Calculated properties

ωB97M-V/C-PCM//B3LYP-D4 gives Mo–O bond cleavage in MoO2(OH)-OMoO2OH (a cluster model of MoO3) by HF2⁻ in aqueous solution (plus 3 explicit H2O, etchant conc. 1 M, route beginning with attachment of the incoming group to the metal) (remark: this method missed its lab check; a lower path may exist; the metal has fewer neighbors than in many solids, so may react far more easily than its film; the metal may hold too few waters; ωB97M-V's barriers on metals are below measured ones; forms with a further bridge, which can be much lower, were left out) an overall free-energy barrier ΔG‡ (25 °C, largest climb from the reactants or any earlier minimum) of 45.5 kJ mol⁻¹ and a per-bond log10 TST rate (rate in s⁻¹) for 1 M etchant at T = 25 °C of 4.8.
LC-ωPBE-D3(BJ)/SMD//B3LYP-D4 predicts that the aqueous oxidation of the Si-H bond of SiH2(SiH3)-H (a cluster model of silicon) by H2O2 with HCl (3 extra waters included explicitly, relative to the preassociated etchant at 1 M, single-step oxidation path) (remark: this method missed its lab check) has an overall free-energy barrier ΔG‡ (25 °C, largest climb from the reactants or any earlier minimum) of 166.5 kJ mol⁻¹ and a log10 of the pseudo-first-order Eyring rate constant per bond in s⁻¹ at 25 °C and 1 mol/L preassociated etchant of -16.4.
ωB97M-V/SMD//B3LYP-D4 gives the aqueous cleavage of the Si-O bond of Si(C6H5)(OH)2-OSiH3 (a cluster model of a low-k film or a silane's monolayer) by HF with H3O⁺ (3 further explicit waters, etchant at 1 mol/L, its parts already together, an alternative to the lowest path found, associative path) (remark: this method missed its lab check) an overall free-energy barrier ΔG‡ (25 °C, largest climb from the reactants or any earlier minimum) of 62.5 kJ mol⁻¹.
PBE0-D3(BJ)/SMD//B3LYP-D4 predicts that the aqueous cleavage of the Zr-O bond of Zr(OSiH3)2(OH)-OSiH3 (a cluster model of a silicate of Zr) by OH⁻ (3 further explicit waters, etchant at 1 mol/L, hydrolysis) (remark: this method missed its lab check; the vibrations don't confirm a saddle; the metal has fewer neighbors than in many solids, so may react far more easily than its film; the metal may hold too few waters; ωB97M-V's barriers on metals are below measured ones; forms with a further bridge, which can be much lower, were left out) has an overall free-energy barrier ΔG‡ (25 °C, largest climb from the reactants or any earlier minimum) of 46.7 kJ mol⁻¹ and a per-bond log10 TST rate (rate in s⁻¹) for 1 M etchant at T = 25 °C of 4.6.